{"formula": "free-standing (010) slab of polar orthorhombic (Pca21) Hf₀.₅Zr₀.₅O₂ with 6 cation layers", "case": "P_s along c, interleaved Hf and Zr atomic layers, double-sided H₂O adsorption, 3 per side per 27 Å² cell", "xc": "r²SCAN on r²SCAN+rVV10 geometries", "remark": "the same calculation in r2SCAN+rVV10 missed its lab check", "surface energy (mean of both faces, relative to the crystal and free H2O at 0 K) [J/m²]": -0.52}